First-principles data

InGaS₂ [I4/mcm], starting from the I4/mcm structure
functional: DFT-LDA
remark: doubtful: it includes the strain energy of another functional's geometry
enthalpy of formation: -0.63 eV atom⁻¹

MgCr₃O₇ [R-3]
functional: PBE+U
enthalpy of formation: -2.16 eV atom⁻¹

ZrWS₄ [P-6m2]
functional: PBE+D3(BJ)
enthalpy of formation: -1.12 eV atom⁻¹

LuCuNCl [P3m1]
functional: PET-OMat-S (machine-learned potential)
enthalpy of formation: -1.14 eV atom⁻¹

CuNiAlF₆ [P321]
functional: PBE+U
enthalpy of formation: -2.69 eV atom⁻¹

MgY₂C₂ [P-6m2]
functional: SCAN
remark: doubtful: it includes the strain energy of another functional's geometry
enthalpy of formation: 0.08 eV atom⁻¹

MnFeNi6 [P4/mmm]
functional: DFT (PBEsol)
enthalpy of formation: -0.09 eV atom⁻¹

A15 V3Ge [Pm-3n]
functional: r2SCAN meta-GGA
enthalpy of formation: -0.38 eV atom⁻¹
lab value: formation enthalpy -141.2 kJ/mol (cubic, 298 K)